PBE gives rhombohedral ordered Ta$_{0.5}$Nb$_{0.5}$B in #166 (constrained to the TaWB$_{2}$ lattice) a density of states within about 0.2 eV of the Fermi level of 0.191 states/eV per atom and a mean Fermi velocity of 6.225 10⁵ m/s. PBE predicts that hexagonal Cr$_{2}$N$_{3}$W in #187 has a density of states within about 0.2 eV of the Fermi level of 0.706 states/eV per atom. LAK gives trigonal CHfN$_{2}$Zr$_{2}$ in #156 (-3% equibiaxial strain in (11-20), other strain components zero) a density of states within about 0.2 eV of the Fermi level of 0.256 states/eV per atom. LDA gives hexagonal S$_{4}$VW in #187 a density of states within about 0.2 eV of the Fermi level of 0.505 states/eV per atom and a largest spin moment on one atom of 0.001 μB. r2SCAN gives cubic PtSiV in #216 (constrained to the TaPtSi lattice) a density of states within about 0.2 eV of the Fermi level of 0.687 states/eV per atom, a mean Fermi velocity of 1.757 10⁵ m/s, a spin polarisation near the Fermi level of 99.98 % and a largest spin moment on one atom of 1.160 μB. PBE gives ZnB2CSi in Pmn21 (at 6 GPa) a density of states within about 0.2 eV of the Fermi level of 0.145 states/eV per atom. r2SCAN predicts that a freestanding sheet of tantalum disulfide has a density of states within about 0.2 eV of the Fermi level of 0.767 states/eV per atom and a mean in-plane Young's modulus of the sheet of 112.5 N/m. PBE predicts that YAu2Si2 in I4/mmm has a density of states within about 0.2 eV of the Fermi level of 0.243 states/eV per atom, a Drude plasma energy (mean over directions) of 4.939 eV, a Drude plasma energy (in the basal plane) of 4.905 eV, a Drude plasma energy (along c) of 5.005 eV, a resistivity times mean free path, ρλ (mean over directions) of 16.95 10⁻¹⁶ Ω m² and a resistivity times mean free path, ρλ (in the basal plane) of 18.21 10⁻¹⁶ Ω m². PBEsol gives cubic Al$_{3}$MnNi$_{4}$ in #229 a density of states within about 0.2 eV of the Fermi level of 0.565 states/eV per atom, a spin polarisation near the Fermi level of -23.29 % and a largest spin moment on one atom of 3.261 μB. PBEsol predicts that rhombohedral CoRu in #166 ([11-20], [0001] shear strain component = +2.25%) (remark: not the ground state) has a density of states within about 0.2 eV of the Fermi level of 1.379 states/eV per atom, a mean Fermi velocity of 4.053 10⁵ m/s, a spin polarisation near the Fermi level of -7.92 %, a largest spin moment on one atom of 0.922 μB, an energy relative to the unstrained cell of 2.859 meV/atom and a shear stress of 3.405 GPa. LDA predicts that hexagonal BrPW in #187 has a density of states within about 0.2 eV of the Fermi level of 0.875 states/eV per atom. r2SCAN gives ThAl in Cmcm (+3.6% uniaxial strain along [100]) a density of states within about 0.2 eV of the Fermi level of 0.930 states/eV per atom, a mean Fermi velocity of 3.669 10⁵ m/s, an energy relative to the unstrained cell of 7.779 meV/atom and a uniaxial stress, positive in tension of 2.810 GPa.